Calculated properties

| compound | symmetry | case | functional | remark | result |
|---|---|---|---|---|---|
| Hf₃As₂S₃ | P-62m | Vac_{As}× defect, simulation box of 24 atoms | optB88-vdW | doubtful: the average over energy may be far from the value at the Fermi level itself, and can even change the other way | density of states within about 0.4 eV of the Fermi level 0.228 states/eV per atom |
| ordered AlP₀.₅As₀.₅ | P-3m1 | - | PBE | - | density of states within about 0.4 eV of the Fermi level 0.195 states/eV per atom |
| AlBAs₂ | I2₁2₁2₁ | Vac_{As}× defect (site 3 of 3), 32-site supercell, all Δμ = 0 relative to the elemental phases | PBEsol+D3 | doubtful: it includes the strain energy of another functional's geometry | defect formation energy 3.10 eV |
| MgIn₆HfO₁₂ | C2 | - | MACE-MPA-0+D3(BJ) (machine-learned potential) | - | volume 15.1 Å³ per atom |
| GaAl₂N₃ | P3m1 | Vac_{Al}× defect (site 2 of 4), simulation box of 48 atoms | PBEsol | - | net spin moment of the cell 2.982 μB; largest spin moment on one atom 0.239 μB |
| Nb4W2TaMo3 | Amm2 | - | r²SCAN | - | density 11.95 g/cm³; mean distance to the nearest neighbour 2.745 Å; lattice constant a 3.215 Å; lattice constant b 4.549 Å; lattice constant c 22.96 Å; mean distance from Mo to its 8 nearest neighbours 2.763 Å |
| Sn₃SeTe₂ | P-3m1 | - | PBEsol | - | volume 29.2 Å³ per atom |
| ordered GeS₀.₂₅Se₀.₅Te₀.₂₅ | Pm | - | r2SCAN+rVV10 | - | lattice constant a 4.585 Å; lattice constant b 3.841 Å; lattice constant c 10.97 Å |
| AuAg | P-6m2 | (11-20) surface, 10.1 Å film | PBEsol | - | work function 4.75 eV |
| sodium tetraselenophosphate | P-42₁c | - | PBEsol | - | density 3.641 g/cm³; mean distance to the nearest neighbour 2.499 Å; lattice constant a 7.222 Å; lattice constant c 7.273 Å; mean distance from P to its 4 nearest neighbours 2.231 Å |
| Ta₅Al₂C₃ | R-3m | Ge_{Al} defect, Ge doping level: 25% | SCAN | - | density of states within about 0.4 eV of the Fermi level 0.280 states/eV per atom |
| MoGe(001) slab | P2₁3 | d_slab = 7.4 Å | PET-OMAD-S (machine-learned potential) | - | surface energy 1.98 J/m² |